Simulation summary

MgGeSb2 (I-42d), Ge vacancy / r2SCAN+rVV10 with HSE06 band edges (remark: further charges may be stable) / zero-phonon line (ZPL) for electron capture at q = -1 0.65 eV / lattice relaxation energy for electron capture by the -1 charge state 0.36 eV / average phonon energy for electron capture in charge state -1 14 meV / classical barrier for electron capture by multiphonon emission at a center of charge -1 0.06 eV
monoclinic Sr₂Hf₃O₈ (C2/m), oxygen interstitial / r2SCAN with HSE06 band edges / zero-phonon line (ZPL) for electron capture at q = 0 3.32 eV / lattice relaxation energy for electron capture by the 0 charge state 3.30 eV / average phonon energy for electron capture in charge state 0 66 meV / lower bound on the Huang–Rhys factor S for electron capture in charge state 0 50.3 / classical barrier for electron capture by multiphonon emission at a center of charge 0 0.00 eV
β-silicon carbide, palladium interstitial defect / HSE06 hybrid DFT (remark: further charges may be stable) / zero-phonon line (ZPL) for electron capture at q = +1 1.30 eV / lattice relaxation energy for electron capture by the +1 charge state 0.52 eV / average phonon energy for electron capture in charge state +1 59 meV / classical barrier for electron capture by multiphonon emission at a center of charge +1 0.30 eV / peak emission energy Eem for electron capture at charge +1 (if radiative) 0.79 eV / full width at half maximum of the emission band at 300 K for electron capture at charge +1 0.46 eV
chalcopyrite BeSnAs₂ (I4̄2d), arsenic-on-tin antisite / r2SCAN with HSE06 band edges / zero-phonon line (ZPL) for electron capture at q = +1 0.79 eV / lattice relaxation energy for electron capture by the +1 charge state 0.15 eV / average phonon energy for electron capture in charge state +1 27 meV / lower bound on the Huang–Rhys factor S for electron capture in charge state +1 5.7 / classical barrier for electron capture by multiphonon emission at a center of charge +1 0.67 eV / peak emission energy Eem for electron capture at charge +1 (if radiative) 0.64 eV
tetragonal aluminum tantalate (I4₁md), oxygen monovacancy, site 8b, x/a = 0, y/b = 0.2, z/c = 0.25 / r2SCAN with HSE06 band edges (remark: further charges may be stable) / no-phonon line energy for hole trapping by the defect in charge state +1 3.36 eV / lattice relaxation energy for hole capture by the +1 charge state 1.21 eV / average phonon energy for hole capture in charge state +1 66 meV / HR factor S, lower limit (h⁺ capture, charge state +1) 18.4 / classical hole capture barrier (q = +1) 0.95 eV / PL peak position for radiative hole capture by the +1 charge state 2.15 eV
L-Mg₂NF, substitutional sulfur on the fluorine site / r2SCAN with HSE06 band edges (remark: further charges may be stable) / zero-phonon line (ZPL) for electron capture at q = 0 2.19 eV / lattice relaxation energy for electron capture by the 0 charge state 0.84 eV / average phonon energy for electron capture in charge state 0 59 meV / lower bound on the Huang–Rhys factor S for electron capture in charge state 0 14.1 / classical barrier for electron capture by multiphonon emission at a center of charge 0 0.55 eV / peak emission energy Eem for electron capture at charge 0 (if radiative) 1.35 eV
monoclinic Bi₆ZnO₇(PO₄)₂ (C2), bismuth-on-zinc antisite / r2SCAN with HSE06 band edges (remark: further charges may be stable) / zero-phonon line (ZPL) for electron capture at q = +3 2.77 eV / lattice relaxation energy for electron capture by the +3 charge state 1.31 eV / average phonon energy for electron capture in charge state +3 71 meV / classical barrier for electron capture by multiphonon emission at a center of charge +3 0.41 eV / peak emission energy Eem for electron capture at charge +3 (if radiative) 1.46 eV / full width at half maximum of the emission band at 300 K for electron capture at charge +3 0.76 eV
Sb2O3 (Pccn), Eu on Sb's site / r2SCAN with HSE06 band edges (remark: further charges may be stable) / zero-phonon line (ZPL) for electron capture at q = 0 1.67 eV / lattice relaxation energy for electron capture by the 0 charge state 0.57 eV / average phonon energy for electron capture in charge state 0 52 meV / lower bound on the Huang–Rhys factor S for electron capture in charge state 0 11.0 / classical barrier for electron capture by multiphonon emission at a center of charge 0 0.53 eV / peak emission energy Eem for electron capture at charge 0 (if radiative) 1.10 eV
2H-tungsten diselenide (P6₃/mmc), substitutional phosphorus on the tungsten site / HSE06 hybrid DFT / zero-phonon line (ZPL) for electron capture at q = 0 0.99 eV / lattice relaxation energy for electron capture by the 0 charge state 0.04 eV / peak emission energy Eem for electron capture at charge 0 (if radiative) 0.95 eV / full width at half maximum of the emission band at 300 K for electron capture at charge 0 0.11 eV
orthorhombic CdSbS₂Cl (Pnma), chlorine-on-sulfur antisite, 4c position, (x, y, z) = (0.24, 0.25, 0.33) / r2SCAN with HSE06 band edges / no-phonon line energy for hole trapping by the defect in charge state -1 1.82 eV / lattice relaxation energy for hole capture by the -1 charge state 1.06 eV / average phonon energy for hole capture in charge state -1 14 meV / HR factor S, lower limit (h⁺ capture, charge state -1) 76.4 / classical hole capture barrier (q = -1) 0.14 eV / PL peak position for radiative hole capture by the -1 charge state 0.77 eV
zircon-type scandium vanadate, substitutional silicon on the vanadium site / HSE06 hybrid DFT (remark: further charges may be stable) / zero-phonon line (ZPL) for electron capture at q = 0 3.54 eV / lattice relaxation energy for electron capture by the 0 charge state 1.25 eV / average phonon energy for electron capture in charge state 0 66 meV / lower bound on the Huang–Rhys factor S for electron capture in charge state 0 19.1 / classical barrier for electron capture by multiphonon emission at a center of charge 0 1.04 eV / peak emission energy Eem for electron capture at charge 0 (if radiative) 2.29 eV
InNbO4 (C2/m), Nb vacancy / r2SCAN with HSE06 band edges / no-phonon line energy for hole trapping by the defect in charge state -2 2.56 eV / lattice relaxation energy for hole capture by the -2 charge state 1.54 eV / average phonon energy for hole capture in charge state -2 39 meV / HR factor S, lower limit (h⁺ capture, charge state -2) 39.2 / classical hole capture barrier (q = -2) 0.17 eV / PL peak position for radiative hole capture by the -2 charge state 1.02 eV
monoclinic LaCuTeS (P2₁/c), tellurium monovacancy / r2SCAN with HSE06 band edges (remark: further charges may be stable) / no-phonon line energy for hole trapping by the defect in charge state 0 0.66 eV / lattice relaxation energy for hole capture by the 0 charge state 0.36 eV / average phonon energy for hole capture in charge state 0 13 meV / HR factor S, lower limit (h⁺ capture, charge state 0) 27.1 / classical hole capture barrier (q = 0) 0.06 eV
hexagonal Al₃BC₃ (P6₃cm), aluminum monovacancy, 6c position, (x, y, z) = (0.35, 0, 0.89) / r2SCAN with HSE06 band edges (remark: further charges may be stable) / zero-phonon line (ZPL) for electron capture at q = -1 1.43 eV / lattice relaxation energy for electron capture by the -1 charge state 0.32 eV / average phonon energy for electron capture in charge state -1 88 meV / lower bound on the Huang–Rhys factor S for electron capture in charge state -1 3.6 / classical barrier for electron capture by multiphonon emission at a center of charge -1 0.97 eV / peak emission energy Eem for electron capture at charge -1 (if radiative) 1.11 eV
cubic Ba₂SrSeO₆ (Fm3̄m), substitutional fluorine on the oxygen site / r2SCAN with HSE06 band edges / no-phonon line energy for hole trapping by the defect in charge state 0 2.98 eV / lattice relaxation energy for hole capture by the 0 charge state 1.55 eV / average phonon energy for hole capture in charge state 0 62 meV / HR factor S, lower limit (h⁺ capture, charge state 0) 24.9 / classical hole capture barrier (q = 0) 0.33 eV / PL peak position for radiative hole capture by the 0 charge state 1.43 eV
Ba4TiSb4 (P42/nmc), interstitial Ti / r2SCAN+rVV10 with HSE06 band edges / no-phonon line energy for hole trapping by the defect in charge state +1 0.75 eV / lattice relaxation energy for hole capture by the +1 charge state 0.08 eV / PL peak position for radiative hole capture by the +1 charge state 0.68 eV / photoluminescence linewidth at 300 K for recombination of a valence-band hole with the defect in charge state +1 0.15 eV